Simulation summary

r²SCAN+rVV10 run on C12H12NaO12Sm in C2221 finished: mean Bader charge (Na) = 0.91 e, mean Bader charge (Sm) = 2.31 e, mean Bader charge (H) = 0.36 e, mean Bader charge (C) = 0.64 e, mean Bader charge (O) = -1.27 e
r²SCAN+rVV10 run on Ba2BiAt in #166 finished: volume = 47.5 Å³/atom
HSE06 run on C5H5N6NaO in #14 finished: calculated band gap = 4.54 eV
r²SCAN run on Sr2Ag4SbAs3 in P-4m2 finished: absorption of a small sphere in water (400 to 700 nm) = 16 μm²/μm³, absorption of a small sphere in water (700 to 1350 nm) = 10 μm²/μm³